precursor complex in the gas-phase ligand metathesis of NbBr5 with AlI3 giving NbBr4I and AlBrI2, singlet by ωB97X-D3(BJ) -> Nb-Br distance (bond that the reaction breaks) 2.63 Å, Nb-Br Mayer bond order (bond that the reaction breaks) 0.71, Al-I distance (bond that the reaction breaks) 2.47 Å, Al-I Mayer bond order (bond that the reaction breaks) 1.13, Nb-I distance (bond that the reaction forms) 4.46 Å, Nb-I Mayer bond order (bond that the reaction forms) 0.03